DFT results

According to HSE06, an oxygen–platinum defect pair (O_i–Pt_Si) in Si (charge +1, spin 1/2, about Cs symmetry, nucleus: Pt with 4 Si at 2.33 to 2.37 Å, part of the defect and with the most spin) (remark: probably depends on the cell's size) has a net spin on the atom (in its Voronoi cell) of 0.162 electrons, a net s spin on the atom (in its PAW sphere) of -0.002 electrons, a net p spin on the atom (in its PAW sphere) of 0.024 electrons and a net d spin on the atom (in its PAW sphere) of 0.040 electrons.
According to PBEsol on HSE06 geometries, an oxygen–oxygen defect pair (O_i–O_N) in beta-Si3N4 in P6_3/m, no. 176 (charge 0, spin 1/2, on the N site with 3 Si at a mean 1.73 Å, about Cs symmetry, nucleus: Si with 1 O at 1.64 Å and 3 N at 1.71 to 1.73 Å, part of the defect, 1.64 Å from the atom with the most spin) has a net spin on the atom (in its Voronoi cell) of -0.006 electrons.
According to HSE06, a fluorine–fluorine defect pair (F_i–F_O) in monoclinic HfO2 (charge +1, spin 1/2, on the O site with 3 Hf at a mean 2.08 Å, about C1 symmetry, nucleus: Hf with 7 O at 2.06 to 2.20 Å, 2.16 Å from the atom with the most spin) (remark: a lower, rearranged state exists) has a net spin on the atom (in its Voronoi cell) of -0.016 electrons, a net s spin on the atom (in its PAW sphere) of -0.001 electrons, a net p spin on the atom (in its PAW sphere) of -0.001 electrons and a net d spin on the atom (in its PAW sphere) of -0.016 electrons.
At the r2SCAN on HSE06 geometries level, a zinc substitutional on silicon (ZnSi) in 4H-SiC (4H polytype, charge -1, spin 1/2, on the hexagonal site of Si, about Cs symmetry, nucleus: C with 3 Si at 1.82 to 1.83 Å and 1 Zn at 2.00 Å, 3.35 Å from the atom with the most spin, mean of 2 alike) shows a net spin on the atom (in its Voronoi cell) of 0.070 electrons.
At the r2SCAN on HSE06 geometries level, a phosphorus substitutional on oxygen (PO) in low quartz (SiO2) (charge 0, spin 1/2, about C1 symmetry, nucleus: Si with 3 O at 1.61 to 1.62 Å and 1 P at 2.17 Å, 2.17 Å from the atom with the most spin, mean of 2 alike) shows a net spin on the atom (in its Voronoi cell) of 0.018 electrons.